Simulation summary

According to r²SCAN+U+rVV10, CoAgNaBr₄ (I4̄) has a mean Bader basin volume (Na) of 10.4 Å³, a mean Bader basin volume (Ag) of 22.6 Å³, a mean Bader basin volume (Co) of 14.7 Å³ and a mean Bader basin volume (Br) of 38.7 Å³.
At the r²SCAN+rVV10 level, LaTe₂S (Cmcm) (remark: metallic, and in good metals electrons carry most of the heat) shows a bulk over shear modulus of 1.76, a longitudinal sound speed of 3.71 km/s, a transverse sound speed of 2.11 km/s, a mean sound speed of 2.35 km/s, a Debye temperature of 228 K and a minimum lattice thermal conductivity of 0.47 W/(m K).
According to r²SCAN+U+rVV10, NaTlMnBr4 (P21/m) has a field gradient Vzz (Na) of -0.51 ×10²¹ V/m², a field gradient's asymmetry (Na) of 0.48, a quadrupole coupling size (Na) of 1.27 MHz, a highest NQR line (Na) of 0.660 MHz, a field gradient Vzz (Tl) of -7.04 ×10²¹ V/m² and a field gradient's asymmetry (Tl) of 0.45.
According to r2SCAN meta-GGA, MgIr2Sn (Fm-3m) has a unscreened plasma energy of free electrons of 4.34 eV, a lowest plasmon of 17.99 eV, a sunlight absorbed by an opaque piece of 47 %, a daylight through a 10 nm film of 27 % and a mean interband ε2 from 800 to 2500 nm of 28.